Computed values

Within r²SCAN, V6NiPt (space group Pm-3, No. 200) is found to have a reflectance (450 nm) of 60 %, a reflectance (550 nm) of 68 %, a reflectance (633 nm) of 70 % and a reflectance (650 nm) of 69 %.
Within r²SCAN, Zr2Ru6C (space group Fm-3m) is found to have a reflectance (450 nm) of 53 %, a reflectance (550 nm) of 50 %, a reflectance (633 nm) of 48 % and a reflectance (650 nm) of 47 %.
Within r²SCAN, TiPd2Zn (space group I4/mmm) is found to have a reflectance (450 nm) of 46 %, a reflectance (550 nm) of 53 %, a reflectance (633 nm) of 54 % and a reflectance (650 nm) of 55 %.
Within r²SCAN, Cu2PdIn (space group F-43m, No. 216) is found to have a reflectance (450 nm) of 44 %, a reflectance (550 nm) of 63 %, a reflectance (633 nm) of 79 % and a reflectance (650 nm) of 85 %.
Within r2SCAN+rVV10, BaCaNiZn (space group R3m) is found to have a reflectance (450 nm) of 50 %, a reflectance (550 nm) of 61 %, a reflectance (633 nm) of 61 % and a reflectance (650 nm) of 62 %.
TiV2 (space group P63/mmc) was studied in r²SCAN, where its reflectance (450 nm) equals 56 %, its reflectance (550 nm) equals 62 %, its reflectance (633 nm) equals 63 % and its reflectance (650 nm) equals 64 %.
Within r²SCAN, Ni4Ge3Si (space group Pm) is found to have a reflectance (450 nm) of 48 %, a reflectance (550 nm) of 55 %, a reflectance (633 nm) of 55 % and a reflectance (650 nm) of 55 %.
GaSn4Te5 (space group Immm, No. 71) was studied in r2SCAN+rVV10, where its reflectance (450 nm) equals 68 %, its reflectance (550 nm) equals 73 %, its reflectance (633 nm) equals 76 % and its reflectance (650 nm) equals 76 %.
Within r2SCAN+rVV10, Ti3TaSe8 (space group R-3m, No. 166) is found to have a reflectance (450 nm) of 24 %, a reflectance (550 nm) of 29 %, a reflectance (633 nm) of 45 % and a reflectance (650 nm) of 46 %.
Within r²SCAN, Sc3Ni2Cu (space group P4/mmm, No. 123) is found to have a reflectance (450 nm) of 34 %, a reflectance (550 nm) of 33 %, a reflectance (633 nm) of 38 % and a reflectance (650 nm) of 41 %.
Within r2SCAN+rVV10, Lu6MoSb2 (space group P-62m, No. 189) is found to have a reflectance (450 nm) of 44 %, a reflectance (550 nm) of 53 %, a reflectance (633 nm) of 52 % and a reflectance (650 nm) of 51 %.
Within r²SCAN, Ca4Au (space group Pm-3m) is found to have a reflectance (450 nm) of 55 %, a reflectance (550 nm) of 70 %, a reflectance (633 nm) of 70 % and a reflectance (650 nm) of 70 %.
Mn6GaGe (space group P-6m2, No. 187) was studied in r²SCAN, where its reflectance (450 nm) equals 47 %, its reflectance (550 nm) equals 49 %, its reflectance (633 nm) equals 52 % and its reflectance (650 nm) equals 52 %.
SrSc2In3 (space group P4/mmm, No. 123) was studied in r²SCAN, where its reflectance (450 nm) equals 48 %, its reflectance (550 nm) equals 56 %, its reflectance (633 nm) equals 56 % and its reflectance (650 nm) equals 56 %.
Within r²SCAN, Sr3Ir4Al4 (space group I-43m, No. 217) is found to have a reflectance (450 nm) of 45 %, a reflectance (550 nm) of 37 %, a reflectance (633 nm) of 53 % and a reflectance (650 nm) of 55 %.
Within r²SCAN, MnAu7 (space group I4/mmm, No. 139) is found to have a reflectance (450 nm) of 49 %, a reflectance (550 nm) of 58 %, a reflectance (633 nm) of 71 % and a reflectance (650 nm) of 73 %.
Within r²SCAN, YU3P4 (space group Cmmm, No. 65) is found to have a reflectance (450 nm) of 34 %, a reflectance (550 nm) of 33 %, a reflectance (633 nm) of 33 % and a reflectance (650 nm) of 33 %.
Within r2SCAN+rVV10, Ni2PtSe6 (space group C2/m, No. 12) is found to have a reflectance (450 nm) of 55 %, a reflectance (550 nm) of 58 %, a reflectance (633 nm) of 57 % and a reflectance (650 nm) of 56 %.
PdCuAu (space group I4mm, No. 107) was studied in r²SCAN, where its reflectance (450 nm) equals 55 %, its reflectance (550 nm) equals 61 %, its reflectance (633 nm) equals 64 % and its reflectance (650 nm) equals 65 %.
RhIr2Ga8 (space group C2/m, No. 12) was studied in r²SCAN, where its reflectance (450 nm) equals 49 %, its reflectance (550 nm) equals 50 %, its reflectance (633 nm) equals 50 % and its reflectance (650 nm) equals 51 %.
Within r²SCAN, Sc2ZrCo (space group P4/mmm) is found to have a reflectance (450 nm) of 50 %, a reflectance (550 nm) of 54 %, a reflectance (633 nm) of 51 % and a reflectance (650 nm) of 51 %.
Hf6PtAu (space group Pm-3, No. 200) was studied in r²SCAN, where its reflectance (450 nm) equals 63 %, its reflectance (550 nm) equals 69 %, its reflectance (633 nm) equals 66 % and its reflectance (650 nm) equals 65 %.
Within r²SCAN, V6IrAl (space group Pm-3, No. 200) is found to have a reflectance (450 nm) of 62 %, a reflectance (550 nm) of 63 %, a reflectance (633 nm) of 63 % and a reflectance (650 nm) of 64 %.
Within r2SCAN+rVV10, La2NiTe (space group R-3m, No. 166) is found to have a reflectance (450 nm) of 43 %, a reflectance (550 nm) of 40 %, a reflectance (633 nm) of 35 % and a reflectance (650 nm) of 32 %.
fluorite-type ScH2 (space group Fm-3m, No. 225) was studied in r²SCAN, where its reflectance (450 nm) equals 37 %, its reflectance (550 nm) equals 36 %, its reflectance (633 nm) equals 33 % and its reflectance (650 nm) equals 32 %.
Hf4AuAlN2 (space group P-6m2) was studied in r²SCAN, where its reflectance (450 nm) equals 50 %, its reflectance (550 nm) equals 48 %, its reflectance (633 nm) equals 54 % and its reflectance (650 nm) equals 56 %.
Pt9AgGa2 (space group P4/mmm, No. 123) was studied in r²SCAN, where its reflectance (450 nm) equals 62 %, its reflectance (550 nm) equals 65 %, its reflectance (633 nm) equals 62 % and its reflectance (650 nm) equals 62 %.
YHfPd2 (space group R-3m) was studied in r²SCAN, where its reflectance (450 nm) equals 40 %, its reflectance (550 nm) equals 47 %, its reflectance (633 nm) equals 56 % and its reflectance (650 nm) equals 58 %.
ErPdPb (space group P-62m) was studied in r²SCAN, where its reflectance (450 nm) equals 45 %, its reflectance (550 nm) equals 49 %, its reflectance (633 nm) equals 61 % and its reflectance (650 nm) equals 62 %.
Within r²SCAN, Ti5VC4 (space group C2/m, No. 12) is found to have a reflectance (450 nm) of 45 %, a reflectance (550 nm) of 46 %, a reflectance (633 nm) of 52 % and a reflectance (650 nm) of 54 %.
Ca3In2Ga9 (space group Immm, No. 71) was studied in r²SCAN, where its reflectance (450 nm) equals 67 %, its reflectance (550 nm) equals 65 %, its reflectance (633 nm) equals 64 % and its reflectance (650 nm) equals 63 %.
Hf5In2C3 (space group R-3m, No. 166) was studied in r²SCAN, where its reflectance (450 nm) equals 46 %, its reflectance (550 nm) equals 48 %, its reflectance (633 nm) equals 49 % and its reflectance (650 nm) equals 49 %.